## KLiS (100) surface in P4/nmm, film thickness 8.5 Å
HISS results
electron affinity χ: 1.23 eV

## ordered Hf0.75Zr0.25S0.5Se1.5, isolated sheet
r2SCAN+rVV10 results
electron affinity χ: 5.08 eV

## CdI2-type CaI2 in P-3m1, isolated sheet, 2-layer
HSE12 results
electron affinity χ: 2.29 eV

## CoCrO4 (110) surface in Cmcm, film thickness 4.5 Å
r2SCAN+rVV10 results
electron affinity χ: 5.97 eV

## InCu3O2 in Cmce, (110) surface, 6.9 Å film
N12 results
electron affinity χ: 3.91 eV

## Cs3Cl2Br (10-10) surface in P-3m1, film thickness 8.6 Å
PBEsol+D3(BJ) results
electron affinity χ: 1.68 eV

## Ga6P5As (10-10) surface in P31m, film thickness 17.4 Å
SOGGA results
electron affinity χ: 3.88 eV

## MgCdZnTe3, (010) surface slab, with a thickness of about 9 Å, orientation given in the ordered crystal's own axes
HSE results
electron affinity χ: 3.16 eV